{"formula": "Hf3Ta3ZrV2", "sg": "R3", "xc": "DFT-PBEsol", "R at 589 nm [%]": 58.13, "refractive index n (λ = 589 nm)": 2.635, "589 nm extinction coefficient": 3.458, "refractive index n (λ = 193 nm)": 1.194, "193 nm extinction coefficient": 2.579}
{"formula": "intermetallic Hf2In4Ga", "sg": "P4/mbm", "case": "neutral interstitial Ga, supercell of 28 atoms", "xc": "DFT-r2SCAN", "R at 589 nm [%]": 56.25, "589 nm extinction coefficient": 3.422, "refractive index n (λ = 193 nm)": 0.969, "193 nm extinction coefficient": 2.600}
{"formula": "Ta2PtAl3", "sg": "P63/mmc", "xc": "WC", "R at 589 nm [%]": 49.26, "refractive index n (λ = 589 nm)": 3.630, "589 nm extinction coefficient": 2.680, "refractive index n (λ = 193 nm)": 2.042, "193 nm extinction coefficient": 2.563}
{"formula": "calcium ruthenium trioxide (CaRuO3)", "sg": "Cmcm", "xc": "DFT-r2SCAN", "remark": "doubtful: the cells may be in different spin or electronic states, so their differences needn't come from the stated change", "R at 589 nm [%]": 15.87, "refractive index n (λ = 589 nm)": 2.323, "589 nm extinction coefficient": 0.041}
{"formula": "Ga4Au3AgZr2Mg4", "sg": "Pm", "xc": "DFT-PBEsol", "R at 589 nm [%]": 49.19, "refractive index n (λ = 589 nm)": 3.375, "589 nm extinction coefficient": 2.726, "refractive index n (λ = 193 nm)": 0.867, "193 nm extinction coefficient": 1.964}
{"formula": "CaCd2SbBr3", "sg": "P4/mmm", "xc": "DFT-PBEsol", "R at 589 nm [%]": 24.80, "refractive index n (λ = 589 nm)": 2.702, "589 nm extinction coefficient": 0.818, "refractive index n (λ = 193 nm)": 1.486, "193 nm extinction coefficient": 1.552}
{"formula": "intermetallic MgZrRhGa", "sg": "F-43m", "xc": "MS0", "remark": "doubtful: the k-mesh, or the interpolation on it, may be too coarse", "R at 589 nm [%]": 46.16, "refractive index n (λ = 589 nm)": 3.275, "589 nm extinction coefficient": 2.461}
{"formula": "Ni4Zn3Ge", "sg": "Fmmm", "xc": "DFT-r2SCAN", "R at 589 nm [%]": 54.34, "refractive index n (λ = 589 nm)": 2.045, "589 nm extinction coefficient": 2.940, "refractive index n (λ = 193 nm)": 1.834, "193 nm extinction coefficient": 2.263}
{"formula": "hafnium gold silicide (Hf2AuSi2)", "sg": "P4/mbm", "xc": "DFT-PBEsol", "R at 589 nm [%]": 49.26, "refractive index n (λ = 589 nm)": 3.783, "589 nm extinction coefficient": 2.635, "refractive index n (λ = 193 nm)": 1.880, "193 nm extinction coefficient": 2.505}
{"formula": "GaInB2As3Sb", "sg": "P1", "xc": "DFT-PBEsol", "R at 589 nm [%]": 41.70, "refractive index n (λ = 589 nm)": 4.340, "589 nm extinction coefficient": 1.122, "refractive index n (λ = 193 nm)": 1.135, "193 nm extinction coefficient": 2.610}
{"formula": "TlHg2CsTe2Se2", "sg": "C2", "xc": "DFT-r2SCAN", "remark": "doubtful: two programs disagree under PBEsol", "R at 589 nm [%]": 32.20, "refractive index n (λ = 589 nm)": 3.316, "589 nm extinction coefficient": 0.967}
{"formula": "SnPtTe2S2", "sg": "P-1", "xc": "OFR2", "R at 589 nm [%]": 49.03, "refractive index n (λ = 589 nm)": 3.951, "589 nm extinction coefficient": 2.549, "refractive index n (λ = 193 nm)": 1.354, "193 nm extinction coefficient": 2.062}
{"formula": "Mg2CdS2Se", "sg": "Cmc21", "xc": "SCAN0", "R at 589 nm [%]": 12.05, "refractive index n (λ = 589 nm)": 2.063, "589 nm extinction coefficient": 0.000, "refractive index n (λ = 193 nm)": 2.560, "193 nm extinction coefficient": 0.864}
{"formula": "intermetallic V2MnNi3Ga2", "sg": "Pn-3m", "xc": "DFT-PBEsol", "R at 589 nm [%]": 55.97, "refractive index n (λ = 589 nm)": 4.413, "589 nm extinction coefficient": 3.285, "refractive index n (λ = 193 nm)": 1.634, "193 nm extinction coefficient": 1.911}
{"formula": "intermetallic HfGa3", "sg": "Fmmm", "xc": "DFT-r2SCAN", "R at 589 nm [%]": 55.46, "refractive index n (λ = 589 nm)": 5.391, "589 nm extinction coefficient": 2.752, "refractive index n (λ = 193 nm)": 1.165, "193 nm extinction coefficient": 2.718}
{"formula": "intermetallic Sc2PdPt3Zn3", "sg": "Cm", "xc": "DFT-PBEsol", "R at 589 nm [%]": 56.02, "refractive index n (λ = 589 nm)": 2.911, "589 nm extinction coefficient": 3.344, "refractive index n (λ = 193 nm)": 1.489, "193 nm extinction coefficient": 2.189}
{"formula": "calcium cadmium oxide (Ca2CdO3)", "sg": "P-3m1", "case": "Cl-for-O substitution (next to 3 Ca and 3 Cd), 1-in-12 replacement", "xc": "DFT-r2SCAN", "remark": "doubtful: the moment doesn't fit the electron count, so bands are partly filled on this k-mesh", "R at 589 nm [%]": 10.51, "refractive index n (λ = 589 nm)": 1.954, "589 nm extinction coefficient": 0.090, "refractive index n (λ = 193 nm)": 2.144, "193 nm extinction coefficient": 0.785}
{"formula": "tungsten iron silicide (WFe3Si2)", "sg": "P4/mmm", "xc": "DFT-PBEsol", "R at 589 nm [%]": 54.39, "refractive index n (λ = 193 nm)": 2.396}
{"formula": "intermetallic TiMnFeAl", "sg": "F-43m", "xc": "DFT-r2SCAN", "remark": "doubtful", "R at 589 nm [%]": 47.73, "refractive index n (λ = 193 nm)": 1.308}
{"formula": "platinum bismuth arsenide (PtBiAs)", "sg": "P213", "xc": "TPSS", "remark": "doubtful", "R at 589 nm [%]": 59.38, "refractive index n (λ = 589 nm)": 4.095, "589 nm extinction coefficient": 3.790}
{"formula": "BeCu3Se2Te2", "sg": "C2", "xc": "DFT-PBEsol", "R at 589 nm [%]": 55.77, "refractive index n (λ = 589 nm)": 0.496, "589 nm extinction coefficient": 1.500, "refractive index n (λ = 193 nm)": 1.800, "193 nm extinction coefficient": 1.794}
{"formula": "AuRb5O2Te", "sg": "P4/mmm", "xc": "DFT-r2SCAN", "R at 589 nm [%]": 11.50, "refractive index n (λ = 589 nm)": 2.023, "589 nm extinction coefficient": 0.068, "refractive index n (λ = 193 nm)": 1.573, "193 nm extinction coefficient": 1.225}
{"formula": "Ga2Rh2ZrHfMg2", "sg": "P-4m2", "xc": "DFT-PBEsol", "remark": "doubtful: the k-mesh, or the interpolation on it, may be too coarse", "R at 589 nm [%]": 46.19, "refractive index n (λ = 589 nm)": 3.292, "589 nm extinction coefficient": 2.459}
{"formula": "intermetallic W4Ta7Mo5", "sg": "P-43m", "xc": "DFT-PBEsol", "R at 589 nm [%]": 51.87}